Computed values

crystal	case	method	remark	result
isolated Pt adatom on strained Ag(111) (in-plane εxx = εyy = −1.5%)	-	GGA-PBEsol	the same calculation in r2SCAN+rVV10 missed its lab check on metal adatoms	adsorption energy relative to the free atom (negative = bound) -4.218 eV
otherwise H-passivated C(111) diamond surface	reaction H(g) + SiH2Cl* → SiH2* + HCl(g) (abstraction by a radical) at a surface C atom, adjacent C-H group, surface supercell of 0.88 nm²	transition-state theory on HSE06-D3(BJ)//r2SCAN+rVV10	r2SCAN+rVV10 missed its lab check on barriers	log10 of the reaction rate per free site in s⁻¹ from the gas at 1 Torr and 700 °C 3.0; log10 of the reaction rate per free site in s⁻¹ from the gas at 1 Torr and 900 °C 3.4; log10 of the reaction rate per free site in s⁻¹ from the gas at 1 Torr and 1100 °C 3.8